With rMS-RPBEl, we obtain for tetragonal SrHfO3 (I4/mcm) (+3% biaxial strain in the (001) plane) an energy relative to the unstrained structure of 21.32 meV/atom and a ⟨σ_∥⟩ (tension positive) of 8.087 GPa. Calculations on HfSn4S6Se4 (P3m1) (+1.5% biaxial strain in the (0001) plane, other dimensions held) with r2SCAN+D3(BJ)-ATM yield an energy relative to the unstrained structure of 5.227 meV/atom and a ⟨σ_∥⟩ (tension positive) of 2.220 GPa. Calculations on yttrium dialuminide (#191) ((0001)-plane biaxial strain: +2%, cell clamped out of plane) with HSE06 (remark: doubtful) yield an energy relative to the unstrained structure of 11.17 meV/atom. With r2SCAN+rVV10, we obtain for aluminium selenide (#9) ((001)-plane biaxial strain: +2%, cell clamped out of plane) an energy relative to the unstrained structure of 4.736 meV/atom and a ⟨σ_∥⟩ (tension positive) of 1.429 GPa. Calculations on InAlN2 (#156) ((11-20)-plane biaxial strain: +1%, cell clamped out of plane) with OFR2 yield an energy relative to the unstrained structure of 3.899 meV/atom and a ⟨σ_∥⟩ (tension positive) of 3.909 GPa. Calculations on Ag2Zn (#139) ((100)-plane biaxial strain: +2.4%) with HSE06 (remark: doubtful) yield an energy relative to the unstrained structure of 2.912 meV/atom. With LDA, we obtain for NaAg3ZrSe4 (P-43m) (+2% biaxial strain in the (111) plane) an energy relative to the unstrained structure of 2.224 meV/atom and a ⟨σ_∥⟩ (tension positive) of 0.690 GPa. Calculations on Ca2Pt5AuAl4 (#65) (+0.75% [001] uniaxial strain) with r2SCAN yield an energy relative to the unstrained structure of 0.749 meV/atom and a uniaxial stress σ (positive in tension) of 1.754 GPa. With PBEsol, we obtain for Al3P2As (#119) ((110)-plane biaxial strain: +1%) an energy relative to the unstrained structure of 1.504 meV/atom and a ⟨σ_∥⟩ (tension positive) of 1.153 GPa. With CHGNet 0.3.0+D3(BJ) (machine-learned potential), we obtain for 3R-molybdenum disulphide (#160) ((0001)-plane biaxial strain: -2.4%) an energy relative to the unstrained structure of 15.85 meV/atom and a ⟨σ_∥⟩ (tension positive) of -6.349 GPa. With PBEsol+D3(BJ), we obtain for silver aluminium selenide (#156) (+1.5% [1-100] uniaxial strain) an energy relative to the unstrained structure of 1.169 meV/atom and a uniaxial stress σ (positive in tension) of 1.258 GPa. With PBEsol, we obtain for CaSnS2 (#123) ((001)-plane biaxial strain: +3%) an energy relative to the unstrained structure of 17.96 meV/atom and a ⟨σ_∥⟩ (tension positive) of 3.919 GPa. Calculations on CsInBr2 (#166) ((0001)-plane biaxial strain: +0.75%) with PBEsol yield an energy relative to the unstrained structure of 0.186 meV/atom and a ⟨σ_∥⟩ (tension positive) of 0.099 GPa. With r2SCAN, we obtain for ZnCdSSe (Cm) (+0.5% biaxial strain in the (001) plane) an energy relative to the unstrained structure of 0.317 meV/atom and a ⟨σ_∥⟩ (tension positive) of 0.419 GPa. With r2SCAN, we obtain for GaAlNP (#160) ((0001)-plane biaxial strain: -1%) an energy relative to the unstrained structure of 2.414 meV/atom and a ⟨σ_∥⟩ (tension positive) of -2.433 GPa. With EAM (force field), we obtain for Au5Ag (#189) (sheared by +2.25% between the [0001] and [11-20] axes) an energy relative to the unstrained structure of 0.625 meV/atom and a shearing stress of 0.524 GPa. With r2SCAN, we obtain for A15 V3Au ((001)-plane biaxial strain: -2.4%) an energy relative to the unstrained structure of 23.12 meV/atom and a ⟨σ_∥⟩ (tension positive) of -11.36 GPa. With PBEsol, we obtain for InGa4P2As3 (#160) ((0001)-plane biaxial strain: +1.2%) an energy relative to the unstrained structure of 3.140 meV/atom and a ⟨σ_∥⟩ (tension positive) of 1.812 GPa. Calculations on BiSbV2O8 (#3) ((100)-plane biaxial strain: +3%) with r2SCAN yield an energy relative to the unstrained structure of 5.101 meV/atom and a ⟨σ_∥⟩ (tension positive) of 1.540 GPa. With LDA, we obtain for CaPdF6 (#225) ((111)-plane biaxial strain: +3%) an energy relative to the unstrained structure of 3.525 meV/atom and a ⟨σ_∥⟩ (tension positive) of 1.161 GPa. Calculations on Si (Ia-3) (+5.4% shear strain between [001] and [110]) with LAK yield an energy relative to the unstrained structure of 13.14 meV/atom and a shearing stress of 4.174 GPa. Calculations on wurtzite zinc(II) oxide (#186) (sheared by +5.4% between the [1-100] and [11-20] axes) with PBEsol yield an energy relative to the unstrained structure of 4.160 meV/atom and a shearing stress of 2.075 GPa. With bond-order (force field), we obtain for Cd5Se3Te2 (#160) (+1.5% [0001] uniaxial strain) an energy relative to the unstrained structure of 1.255 meV/atom and a uniaxial stress σ (positive in tension) of 0.862 GPa. Calculations on titania(B) (#12) (sheared by +2.25% between the [001] and [010] axes) with GFN1-xTB (tight binding) yield an energy relative to the unstrained structure of 1.173 meV/atom and a shearing stress of 1.581 GPa.